DFT results

Formula	Functional	Remark	ΔEc (top layer relative to the bottom layer) [eV]
CdI₂/In2Se3-oct bilayer	r2SCAN+rVV10 with HSE06 band edges	-	1.82
ZrNBr/phosphorene bilayer	r2SCAN+rVV10 with HSE06 band edges	-	-0.589
ZrSSe/PtSTe bilayer	r2SCAN+rVV10 with HSE06 band edges	unreliable, as it has next to no gap	-0.969
PtTeS/W₀.₇₅Mo₀.₂₅Se₂ bilayer	r2SCAN+rVV10 with HSE06 band edges	unreliable, as it has next to no gap	-1.50